scalar-relativistic r2SCAN run on P–Au pair (neutral atoms, isolated), lowest electronic state found, positive if the Au end is positive finished: electric dipole moment μ(r = 0.6 Å) = 0.89 D, electric dipole moment μ(r = 0.7 Å) = 2.32 D, electric dipole moment μ(r = 0.8 Å) = 4.04 D, electric dipole moment μ(r = 0.9 Å) = 0.76 D, electric dipole moment μ(r = 1 Å) = -1.22 D, electric dipole moment μ(r = 1.1 Å) = -0.25 D
ωB97M-V without VV10//ωB97X-D3(BJ) run on gaseous ReO(OMe), name: methoxooxorhenium finished: molecular dipole moment = 3.89 D
scalar-relativistic r2SCAN run on Ge–Pd pair (neutral atoms, isolated), lowest electronic state found, positive if the Pd end is positive finished: electric dipole moment μ(r = 0.3 Å) = -2.34 D, electric dipole moment μ(r = 0.35 Å) = -0.96 D, electric dipole moment μ(r = 0.4 Å) = 0.34 D, electric dipole moment μ(r = 0.45 Å) = 2.67 D, electric dipole moment μ(r = 0.5 Å) = -2.03 D, electric dipole moment μ(r = 0.6 Å) = -2.10 D
ωB97M-V without VV10//ωB97X-D3(BJ) run on gaseous GeCl3(NHtBu), name: (tert-butylamino)trichlorogermane finished: molecular dipole moment = 3.03 D